Compound & Space group & Case & Theory & Remark & Result \\
\hline
Rb5Co2O4 & P-1 & - & HSE06 hybrid DFT & - & calculated energy of the lowest unoccupied state relative to the highest occupied state 2.292 eV; maximum local spin moment 2.462 Bohr magnetons \\
Ti8Nb2C7N & P1, no. 1 & dopants close together & r2SCAN meta-GGA & - & shortest N···N pair distance d_min 3.031 Å \\
ZrIrGe & Pnma, no. 62 & - & r2SCAN+rVV10 & - & formation energy from the elements -0.98 eV/atom \\
Pt12InSn3 & P4/mmm & Ni substituting for Pt (site 1 of 5), 1 in 24 & DFT (PBEsol) & - & substitutional energy 0.39 eV \\
ScNb2Si2 & P4/mbm, no. 127 & (100) surface, film thickness 17.1 Å & BEEF-vdW & doubtful: it includes the strain energy of another functional's geometry & surface energy 2.65 J/m2 \\
cesium hexachloroselenate & Fm-3m, no. 225 & - & r2SCAN+D3(BJ)-ATM & - & calculated largest eigenvalue gap in the neighborhood of the Fermi level 2.830 eV; calculated energy of the lowest unoccupied state relative to the highest occupied state 2.830 eV \\
InAl3N4 & Cmmm & Cd substituting for In, 1 in 4 & r2SCAN-L & doubtful & total spin moment ms of the cell 0.273 Bohr magnetons; maximum local spin moment 0.032 Bohr magnetons \\
Hf2Zn3Al3 & Pmmm, no. 47 & Ni dopant on a Zn site (next to 4 Al, 4 Hf and 4 Zn), 1 of 12 replaced & r2SCAN meta-GGA & - & substitutional energy 0.09 eV \\
La2OsFeSi4 & Pm, no. 6 & - & r2SCAN meta-GGA & - & atomic volume 18.7 A^3/atom \\
Y3LuAs2SbBi & Pm, no. 6 & - & r2SCAN meta-GGA & - & formation energy from the elements -1.49 eV/atom \\
Sn4Si2Ge5N & Amm2 & far pair & r2SCAN meta-GGA & - & density of electronic states g(E) within roughly 0.4 eV on either side of the Fermi level 0.143 states/eV per atom \\
ThCr2Si2-type GdIr2Si2 & - & As dopant on a Si site, 1 of 10 replaced & DFT (PBEsol) & not the ground state & a-axis lattice constant 4.048 Å; cell length c 9.998 Å; mean dopant–neighbour distance over the 5 closest atoms 2.469 Å; change in cell volume per atom 0.526 % \\
SrIr2Si2 & I4/mmm, no. 139 & (100) surface, film thickness 8.2 Å & TASK & - & density of electronic states g(E) within roughly 0.2 eV on either side of the Fermi level 0.286 states/eV per atom \\
Zr2Pd2Au & Cmcm, no. 63 & (001) surface, film thickness 7.3 Å & r2SCAN+D3(BJ)-ATM+SOC & - & density of electronic states g(E) within roughly 0.2 eV on either side of the Fermi level 0.704 states/eV per atom \\
AgSnCrSe3 & Cmcm, no. 63 & - & PET-OMat-S (machine-learned potential) & - & atomic volume 24.3 A^3/atom \\
Zr2Sn & I4/mcm, no. 140 & (101) surface, film thickness 6.6 Å & DFT (PBEsol) & - & vacuum work function 3.67 eV \\
Sr2Pd & I4/mcm, no. 140 & (100) surface, film thickness 7.4 Å & SCAN+rVV10 & - & density of electronic states g(E) within roughly 0.2 eV on either side of the Fermi level 0.463 states/eV per atom \\
Fr8Pd4Sb3As & Imm2, no. 44 & - & r2SCAN meta-GGA & - & density 6.448 g/cm³; ⟨dNN⟩ 3.080 Å; a-axis lattice constant 11.93 Å; unit cell dimension b 14.48 Å; cell length c 7.903 Å; mean separation ⟨d⟩ between arsenic and its 2 closest neighbors 2.355 Å \\
SrMnSb2 & P4/nmm, no. 129 & - & DFT-LDA & not the ground state & net spin moment 0.75 Bohr magnetons per atom \\
CaCu4In8 & C2/m & neutral Cu vacancy, 26-atom cell & r2SCAN meta-GGA & - & average outward relaxation of the first-neighbor shell around the defect -0.002 Å; largest displacement of a host atom 0.206 Å \\
K4LiAg3Se4 & I-42m, no. 121 & - & vdW-DF & doubtful & hole effective mass (harmonic mean over directions) 0.540 m_0 \\
LaRh2B2N & I4/mmm, no. 139 & (100) surface, film thickness 7.7 Å & r2SCAN+rVV10 & - & calculated band-gap energy 0.00 eV \\
Sr2ZnGa4Al3 & P-4m2, no. 115 & neutral Al antisite on the Ga site (site 1 of 3), 30-atom simulation cell & HSE06 hybrid DFT & - & density of electronic states g(E) within roughly 0.4 eV on either side of the Fermi level 0.201 states/eV per atom \\
Hf4Ni4BiSb3 & Fmm2, no. 42 & - & r2SCAN meta-GGA & doubtful: it includes the strain energy of another functional's geometry & formation energy from the elements -0.43 eV/atom \\
Rb2LiSb & Cmcm, no. 63 & - & rMGGAC & - & median photon energy of the optical transitions 3.575 eV \\
TaNb2WSe8 & Imm2, no. 44 & neutral W antisite on the Nb site, 24-atom simulation cell & HSE12s & doubtful: the cell's symmetry or starting geometry may have kept it from a lower structure & density of electronic states g(E) within roughly 0.4 eV on either side of the Fermi level 0.391 states/eV per atom \\
HfPdSi2 & Pmc2_1, no. 26 & (010) surface, film thickness 13.9 Å & r2SCAN meta-GGA & - & surface energy 2.56 J/m2 \\
molybdenum dioxide & R3m, no. 160 & Se dopant on an O site (site 1 of 2), 1 of 24 replaced & HSE06+D3(BJ) & doubtful: it includes the strain energy of another functional's geometry & substitutional energy 2.43 eV \\
CaPtCuGa2 & I-4m2 & neutral Cu-on-Ga antisite, 25-atom cell & DFT (PBEsol) & - & density of electronic states g(E) within roughly 0.4 eV on either side of the Fermi level 0.482 states/eV per atom \\
BaSr & - & slab model of the (001) surface, approx. thickness 10 Å, Ca instead of the outermost Ba & r2SCAN meta-GGA & - & density of electronic states g(E) within roughly 0.2 eV on either side of the Fermi level 1.285 states/eV per atom \\
Ba2Zn2Al & C2/m, no. 12 & - & DFT (PBEsol) & - & compression modulus 26 GPa \\
ZrPd2In & P4/mmm, no. 123 & - & r2SCAN meta-GGA & - & density of electronic states g(E) within roughly 0.2 eV on either side of the Fermi level 0.564 states/eV per atom; average Fermi velocity 3.907 10⁵ m/s \\